Computed values

crystal	symmetry	case	functional	remark	result
WB	-	(100) thin film, ca. 10 Å thick	DFT (PBEsol)	-	lattice constant a 3.087 Å; lattice constant b 8.440 Å; mean distance to the nearest neighbour 2.062 Å; height between the outermost atoms 7.866 Å
tetragonal Rh8Al (110)	#139	17.0 Å thick film	PET-OMAD-S (machine-learned potential)	-	surface energy 2.47 J/m²
full-Heusler FeCo2Ge	-	chromium dopant on an iron site, site fraction 1/8	r2SCAN+rVV10	-	density of states within about 0.4 eV of the Fermi level 0.209 states/eV per atom; spin polarisation near the Fermi level 65.92 %; net spin moment of the cell 46 μB; largest spin moment on one atom 3.110 μB
hexagonal CrRu2 (10-10)	#194	7.1 Å thick film	DFT-LDA	doubtful: it includes the strain energy of another functional's geometry	surface energy 3.56 J/m²
tetragonal Zr3SiO8	#121	fluorine dopant on an oxygen site (4-fold site), site fraction 1/32	hybrid DFT (HSE06)	-	substitution energy 1.81 eV
trigonal NiSiP2	#156	tin dopant on a silicon site, 25% Sn doping	r2SCAN+SOC	-	density of states within about 0.4 eV of the Fermi level 0.367 states/eV per atom
Ra2AuO3	Immm	(100) surface, 7.7 Å film	hybrid DFT (HSE06)	-	work function 2.00 eV
Mg2YIn3	Cmmm	-	DFT (PBEsol)	-	volume 23.0 Å³ per atom
rhombohedral RuCo2PtAl4	#166	neutral cobalt vacancy defect, relative to the pure elements, supercell of 32 atoms	r2SCAN+rVV10	doubtful	formation energy 0.88 eV
monoclinic Hf3Zr2S5Se5	#8	atomically thin sheet, number of layers: 2	TASK	-	ionization energy 6.23 eV
Hg3Zn3Se2Te4	Cm	neutral Se-on-Te antisite (next to 3 Hg and 1 Zn), 36-atom cell	hybrid DFT (HSE06)	-	computed widest gap near the Fermi level 0.604 eV; computed gap between filled and empty levels 0.604 eV
orthorhombic Ca2AsH	#63	bismuth dopant on a calcium site (12-fold site), site fraction 1/16	optB88-vdW	-	computed widest gap near the Fermi level 1.061 eV; computed gap between filled and empty levels 0.000 eV
hexagonal Y4GaN3	#194	neutral native nitrogen interstitial, relative to the pure elements, supercell of 48 atoms	DFT-LDA	doubtful: it includes the strain energy of another functional's geometry	formation energy -0.74 eV
cubic PtCu3	#221	scandium dopant on a platinum site, site fraction 1/8	SG4	doubtful: it includes the strain energy of another functional's geometry	substitution energy -0.05 eV
tetragonal Mg2AuGaSe4	#121	neutral gallium vacancy defect, simulation box of 32 atoms	DFT (r2SCAN)	doubtful	net spin moment of the cell 1.089 μB
triclinic Cd3HgSeTe3	#1	sulfur dopant on a tellurium site (site 1 of 3), site fraction 1/12	SOGGA11-X	-	computed widest gap near the Fermi level 2.588 eV; computed gap between filled and empty levels 2.588 eV